DFT results

Task: estimate the HSE06+D3(BJ) result for Mo3Re2S10 in Cm (remark: doubtful).
Answer: calculated lowest direct bandgap 0.661 eV

Q: What does GGA-PBEsol give for Zn5S4Se in I-4m2?
A: The calculated lowest direct bandgap is 1.811 eV.

Q: What does r²SCAN give for Mg3Hf2TiN6 (100) in C2/m (19.8 Å film)?
A: The calculated lowest direct bandgap is 1.193 eV.

Task: estimate the HSE06 result for the (100) surface of AgZn2GaS4 in I-42m (5.5 Å film).
Answer: calculated lowest direct bandgap 2.654 eV